Task: estimate the ωB97M-V//ωB97X-D3(BJ) result for gaseous CF2ICF2I (name: tetrafluoro-1,2-diiodoethane) (remark: not checked against measurements).
Answer: adiabatic IP (cation undergoes rearrangement) 9.54 eV, vertical EA 0.52 eV, adiabatic electron affinity EA_ad (anion fragments into a weakly bound complex) 1.99 eV and VDE of the anion (dissociated into weakly bound fragments) 3.37 eV

Q: What does optB88-vdW//r2SCAN+rVV10 give for the reaction O-[C4H12NSi]* + HfI4 → O-HfI3* + [C4H12NSi]I at a full inhibitor layer of bis(dimethylamino)dimethylsilane (bound by SiMe2(NMe2)2 + H* → SiC4H12N* + C2H7N; 2.1 per nm²), less one molecule per cell, on amorphous SiO2 with 4.1 OH per nm² (1.45 nm² cell) (remark: not checked against measurements; one patch of a glass that a learned potential made; the reference layer relaxed to a lower form; the slab has a lower form)?
A: The apparent barrier (transition state vs. separated reactants) is 0.73 eV, the activation barrier relative to the adsorbed state is 1.53 eV, the ΔE<sub>rxn</sub> (separated reactants → adsorbed products) is -0.45 eV and the reaction energy from the separated reactants to the separated products is 0.40 eV.

Task: estimate the ωB97X-D3(BJ) result for gaseous Hf(OB(OSiH3)2)I3.
Answer: permanent electric dipole moment (μ) 4.18 D

Task: estimate the PBE0-D3(BJ)//ωB97X-D3(BJ) result for gaseous SiFI3 (name: fluorotriiodosilane).
Answer: ionisation energy (vertical) 9.27 eV and adiabatic ionization potential 9.27 eV